{"formula": "Mo2CoPt5", "sg": "Amm2, no. 38", "xc": "EAM (force field)", "polycrystalline transverse sound velocity [km/s]": 1.710, "Debye characteristic temperature from elastic data [K]": 233.8}
{"formula": "BaRu2GeP", "sg": "I4mm", "xc": "PET-OMat-S (machine-learned potential)", "remark": "without LO-TO splitting", "highest-frequency Γ mode without LO–TO splitting [1/cm]": 357}
{"formula": "Zn2Y", "sg": "Fd-3m, no. 227", "xc": "DFT-PBEsol", "electrical resistivity at 300 K [uOhm cm]": 40}
{"formula": "AlB2-type TaB2", "sg": "P6/mmm, no. 191", "xc": "DFT (LDA)", "mean density of states in a window of roughly ±0.2 eV centred on E_F [states/eV per atom]": 0.326, "mean magnitude of the group velocity on the Fermi surface [10⁵ m/s]": 9.044}
{"formula": "ScIn2AlN4", "sg": "Cmmm, no. 65", "case": "at p = 3 GPa", "xc": "DFT-r2SCAN", "cell volume per atom [Å^3/atom]": 11}
{"formula": "Li3TaTe4", "sg": "P-43m, no. 215", "xc": "DFT-PBEsol", "E_form [eV atom⁻¹]": -0.6}
{"formula": "Mg3Rh2Ni", "sg": "Cmmm, no. 65", "xc": "PET-OMat-S (machine-learned potential)", "minimum optical phonon frequency ω_min at the Γ point (imaginary modes negative) [1/cm]": 72.58}
{"formula": "CsCo2P2", "sg": "I4/mmm, no. 139", "case": "uniaxial strain ε = -1.6% along [001]", "xc": "DFT-r2SCAN", "average strain perpendicular to the loading direction [%]": 0.271}